Simulation summary

ordered GaP0.2As0.8 (space group R3m), (0001) biaxial strain, ε∥ = +1%, ε⊥ = 0 by GGA-PBE → E(ε) − E(0) 2.027 meV atom⁻¹, mean in-plane normal stress in the tension-positive convention 1.542 GPa
VOCl, nanosheet, in-plane εxx = εyy = +1.2% by SevenNet-l3i5 (machine-learned potential) → E(ε) − E(0) 2.424 meV atom⁻¹, average in-plane stress (tensile positive) 1.476 N/m
rutile-type ZrO2, (001) plane strained biaxially by +0.5% by GGA-PBEsol → E(ε) − E(0) 0.541 meV atom⁻¹, mean in-plane normal stress in the tension-positive convention 1.675 GPa
ordered Sc0.5Ga0.5N (space group P-4m2), uniaxial [100] strain of +4.5%, laterally clamped by PET-OMat-S (machine-learned potential) → E(ε) − E(0) 19.30 meV atom⁻¹, stress along the uniaxial loading direction (positive for tension) 9.981 GPa
ScInSe3 (space group I-4m2), +3% biaxial strain in the (001) plane by PET-OMAD-S (machine-learned potential) → E(ε) − E(0) 15.41 meV atom⁻¹, mean in-plane normal stress in the tension-positive convention 2.973 GPa
Cs5ClBr4 (space group I4/m), +3% shear strain between [100] and [001] by BLYP → E(ε) − E(0) 0.612 meV atom⁻¹, shear stress 0.128 GPa
Fe3Rh3AsP2 (space group Pm), +2.25% uniaxial strain along [010], other dimensions held by MACE-MPA-0 (machine-learned potential) → E(ε) − E(0) 4.774 meV atom⁻¹, stress along the uniaxial loading direction (positive for tension) 5.128 GPa
InHF2 (space group P4/mmm), (001) plane strained biaxially by +3% by GGA-PBEsol → E(ε) − E(0) 19.36 meV atom⁻¹, mean in-plane normal stress in the tension-positive convention 6.300 GPa
TiMoRh3Co3 (space group P4mm), (001) plane strained biaxially by +1.6% by PET-OMat-S (machine-learned potential) → E(ε) − E(0) 6.619 meV atom⁻¹, mean in-plane normal stress in the tension-positive convention 5.006 GPa
NbTi3O8 (space group Immm), (001) plane strained biaxially by -1% by GGA-PBEsol → E(ε) − E(0) 4.255 meV atom⁻¹, mean in-plane normal stress in the tension-positive convention -6.165 GPa
W2MoGeSi5 (space group Fmm2), +0.8% biaxial strain in the (001) plane by PET-OMAD-S (machine-learned potential) → E(ε) − E(0) 2.267 meV atom⁻¹, mean in-plane normal stress in the tension-positive convention 3.407 GPa
NiSe, nanosheet, in-plane εxx = εyy = +1% by PET-OMAD-S (machine-learned potential) → E(ε) − E(0) 0.482 meV atom⁻¹, average in-plane stress (tensile positive) 0.231 N/m
In3GaSe3S, nanosheet, in-plane εxx = εyy = -0.75% by r²SCAN → E(ε) − E(0) 1.036 meV atom⁻¹, average in-plane stress (tensile positive) -0.626 N/m
4H-SiC (space group P63mc), +1.5% biaxial strain in the (0001) plane by PET-OMat-S (machine-learned potential) → E(ε) − E(0) 8.218 meV atom⁻¹, mean in-plane normal stress in the tension-positive convention 8.097 GPa
In2Ga2SSe3 (space group P3m1), -2% uniaxial strain along [11-20] by GGA-PBEsol (remark: doubtful: it includes the strain energy of another functional's geometry) → E(ε) − E(0) 0.934 meV atom⁻¹
ordered In0.5Ga0.5N (space group P3m1), (10-10) plane strained biaxially by -1% by GFN1-xTB (tight binding) → E(ε) − E(0) 1.497 meV atom⁻¹, mean in-plane normal stress in the tension-positive convention -1.603 GPa